## hydrogen-terminated silicon (110) with one Si-H bond per top-layer atom, etch step (*Si)(*SiH)2SiBr + Br2(g) → (*Si)(*SiH)SiBr2 + *SiHBr (Br2 breaking the Si-Si chain bond), cell area 1.25 nm²
r2SCAN+rVV10 results
remark: a ligand bridges two atoms, which the equation doesn't show; other bonds change too
change in zero-point energy from the separated reactants to the product: 0.02 eV

## hydroxylated α-Al2O3(0001) with 15.3 bridging OH/nm², reaction O-H* + (O)2SiHCl* → (O)3SiH* + HCl (later ligand exchange; following O-H* + SiHCl3 → O-SiHCl2* + HCl and then O-H* + O-SiHCl2* → (O)2SiHCl* + HCl; the grafted Si is bonded to two O of the surface), 1.37 nm² supercell
r2SCAN+rVV10 results
zero-point vibrational contribution to the energy of reaction to the separated products: -0.16 eV